First-principles data

crystal	system	method	transition level above valence band (0/-1) [eV]
2H-tungsten diselenide	defect pair of an O substitutional on Se and a P substitutional on Se	r²SCAN	0.04